{"compound": "orthorhombic Nb2Pt3", "space_group": "Immm", "method": "PBEsol", "lowest zone-center optical phonon frequency (negative if imaginary) [1/cm]": 85.74}
{"compound": "orthorhombic V3C", "space_group": "Pmmn", "method": "PET-OMat-S (machine-learned potential)", "lowest zone-center optical phonon frequency (negative if imaginary) [1/cm]": 109.4}
{"compound": "Mg5HfAg4", "space_group": "P4/mmm", "method": "PBEsol", "lowest zone-center optical phonon frequency (negative if imaginary) [1/cm]": 49.39}
{"compound": "tetragonal Ba5Mg", "space_group": "P4/mmm", "method": "PBEsol", "lowest zone-center optical phonon frequency (negative if imaginary) [1/cm]": 29.71}
{"compound": "rhombohedral V3AgS6", "space_group": "R-3", "method": "PBEsol", "lowest zone-center optical phonon frequency (negative if imaginary) [1/cm]": 49.53}
{"compound": "orthorhombic Cs2PdS2", "space_group": "Immm", "method": "LDA", "lowest zone-center optical phonon frequency (negative if imaginary) [1/cm]": 51.33}
{"compound": "monoclinic Zr3S2Se4", "space_group": "C2/m", "method": "SevenNet-0+D3(BJ) (machine-learned potential)", "lowest zone-center optical phonon frequency (negative if imaginary) [1/cm]": 49.66}
{"compound": "Ba2Pd6GaAs", "space_group": "R-3m", "method": "PBEsol", "lowest zone-center optical phonon frequency (negative if imaginary) [1/cm]": 36.94}
{"compound": "monoclinic Cu2CdGeS3Te", "space_group": "Cm", "method": "PBEsol", "lowest zone-center optical phonon frequency (negative if imaginary) [1/cm]": 51.75}
{"compound": "trigonal SrRuOsO6", "space_group": "P312", "method": "SevenNet-l3i5 (machine-learned potential)", "lowest zone-center optical phonon frequency (negative if imaginary) [1/cm]": 109.5}
{"compound": "tetragonal IrPt4Ni5", "space_group": "P4/mmm", "method": "PBEsol", "lowest zone-center optical phonon frequency (negative if imaginary) [1/cm]": 49.21}
{"compound": "rhombohedral Ta6V7", "space_group": "R-3m", "method": "PET-OMat-S (machine-learned potential)", "lowest zone-center optical phonon frequency (negative if imaginary) [1/cm]": 70.29}
{"compound": "orthorhombic Ag2SiSeTe2", "space_group": "Cmc21", "method": "MACE-MPA-0 (machine-learned potential)", "lowest zone-center optical phonon frequency (negative if imaginary) [1/cm]": 23.79}
{"compound": "tetragonal CoPt5Cu4", "space_group": "P4/mmm", "method": "r2SCAN", "lowest zone-center optical phonon frequency (negative if imaginary) [1/cm]": 42.48}
{"compound": "tetragonal TaAsO5", "space_group": "P4/n", "method": "PBEsol", "lowest zone-center optical phonon frequency (negative if imaginary) [1/cm]": 75.73}
{"compound": "monoclinic In4AlP2Sb3", "space_group": "C2", "method": "PET-MAD-S 1.6 (machine-learned potential)", "lowest zone-center optical phonon frequency (negative if imaginary) [1/cm]": 54.68}
{"compound": "tetragonal FeNi6", "space_group": "I4/mmm", "method": "MACE-MPA-0 (machine-learned potential)", "lowest zone-center optical phonon frequency (negative if imaginary) [1/cm]": 95.74}
{"compound": "monoclinic Ba8AuIn2", "space_group": "C2/m", "method": "PET-MAD-S 1.6 (machine-learned potential)", "lowest zone-center optical phonon frequency (negative if imaginary) [1/cm]": 25.70}
{"compound": "hexagonal TiNi6Ge6", "space_group": "P6/mmm", "method": "PBEsol", "lowest zone-center optical phonon frequency (negative if imaginary) [1/cm]": -44.11}
{"compound": "CaMgLa2", "space_group": "P4mm", "method": "MACE-MPA-0 (machine-learned potential)", "lowest zone-center optical phonon frequency (negative if imaginary) [1/cm]": 64.51}
{"compound": "cubic Co2AlSi", "space_group": "Fm-3m", "method": "PET-OMat-S (machine-learned potential)", "lowest zone-center optical phonon frequency (negative if imaginary) [1/cm]": 213.8}
{"compound": "rhombohedral V3Ru2Ga2", "space_group": "R-3m", "method": "PET-OMAD-S (machine-learned potential)", "lowest zone-center optical phonon frequency (negative if imaginary) [1/cm]": 129.9}
{"compound": "orthorhombic MgNi5P2", "space_group": "Immm", "method": "PBEsol", "lowest zone-center optical phonon frequency (negative if imaginary) [1/cm]": 106.9}
{"compound": "tetragonal YScPd2", "space_group": "P4/mmm", "method": "PBEsol", "lowest zone-center optical phonon frequency (negative if imaginary) [1/cm]": 90.87}